bixbyite In₂O₃ (Ia-3), silver interstitial defect
functional: r2SCAN with HSE06 band edges
remark: a lower state may be missing
lowest value of q among the stable charge states: 0.00 e

bixbyite Sc₂O₃, chromium interstitial defect
functional: r2SCAN with HSE06 band edges
remark: a lower state may be missing; a further charge may be stable
lowest value of q among the stable charge states: 0.00 e

zinc-blende InP (F-43m), fluorine replacing phosphorus
functional: DD-RSH-CAM
lowest value of q among the stable charge states: 0.00 e

tetragonal MgF₂, zinc interstitial defect
functional: DD-RSH-CAM
remark: a further charge may be stable; a lower state may be missing; this method missed its lab check
lowest value of q among the stable charge states: 0.00 e

α-Si₃N₄, niobium replacing silicon, 6c Wyckoff site, 4 N neighbors, mean distance 1.74 Å
functional: DD-RSH-CAM
remark: the carriers may be the host's own; a charge may not be stable; a further charge may be stable; this method missed its lab check
lowest value of q among the stable charge states: -4 e

ZrO2 (Pca21), Ti on Zr's site
functional: HSE06
remark: this method missed its lab check
lowest value of q among the stable charge states: -2 e

Hf1 O4 Zr1 (P2₁), carbon replacing hafnium, chemically ordered alloy
functional: DD-RSH-CAM
lowest value of q among the stable charge states: -4 e

zinc-blende GaSb (F-43m), interstitial Mo
functional: r2SCAN+rVV10 with HSE06 band edges
remark: a lower state may be missing
lowest value of q among the stable charge states: 0.00 e

α-AlF₃ (R-3c), oxygen interstitial defect
functional: DD-RSH-CAM
remark: a lower state may be missing; the guest may have taken a host atom's site; this method missed its lab check
lowest value of q among the stable charge states: -2 e

cubic BAs (F-43m), titanium interstitial defect
functional: r2SCAN with HSE06 band edges
remark: a lower state may be missing
lowest value of q among the stable charge states: -1 e

rhombohedral YOF (R-3m), sulfur replacing oxygen
functional: DD-RSH-CAM
remark: a further charge may be stable; the carriers may be the host's own; a charge may not be stable
lowest value of q among the stable charge states: -4 e

InAl7N8 (Cm), interstitial P, an ordered alloy
functional: DD-RSH-CAM
remark: a lower state may be missing; this method missed its lab check
lowest value of q among the stable charge states: -1 e

α-Al2O3 (R-3c), Ba on Al's site
functional: DD-RSH-CAM
remark: a lower state may be missing; a further charge may be stable; this method missed its lab check
lowest value of q among the stable charge states: -1 e

Ge1 Si3 (P-4m2), carbon interstitial defect, chemically ordered alloy
functional: r2SCAN with HSE06 band edges
remark: a lower state may be missing; a charge may not be stable; this method missed its lab check
lowest value of q among the stable charge states: -1 e

2H-WS₂, antimony replacing tungsten
functional: HSE06
remark: a charge may not be stable; this method missed its lab check
lowest value of q among the stable charge states: -2 e

zinc-blende ZnSe (F-43m), Si on Se's site
functional: r2SCAN with HSE06 band edges
remark: a further charge may be stable
lowest value of q among the stable charge states: -2 e

quartz (SiO₂) (P3₂21), boron replacing silicon
functional: HSE06
remark: a lower state may be missing; a further charge may be stable; not checked against measurements
lowest value of q among the stable charge states: -1 e

hexagonal CdSe, phosphorus replacing cadmium
functional: r2SCAN+rVV10 with HSE06 band edges
lowest value of q among the stable charge states: 0.00 e

O3 W1 (P2₁/c), molybdenum replacing tungsten
functional: DD-RSH-CAM
remark: a further charge may be stable
lowest value of q among the stable charge states: -2 e

Si-I, ruthenium interstitial defect
functional: HSE06
remark: a lower state may be missing; a charge may not be stable; this method missed its lab check
lowest value of q among the stable charge states: -1 e

Te-I, arsenic interstitial defect
functional: HSE06
remark: a lower state may be missing; a further charge may be stable; this method missed its lab check
lowest value of q among the stable charge states: -1 e

4H-SiC, titanium interstitial defect
functional: HSE06
remark: a lower state may be missing; this method missed its lab check
lowest value of q among the stable charge states: 0.00 e

HfO2 (Pca21), Ti on Hf's site
functional: r2SCAN with HSE06 band edges
remark: this method missed its lab check
lowest value of q among the stable charge states: -2 e

molybdenite (MoS₂) (P6₃/mmc), cerium replacing molybdenum
functional: DD-RSH-CAM
remark: not checked against measurements
lowest value of q among the stable charge states: -2 e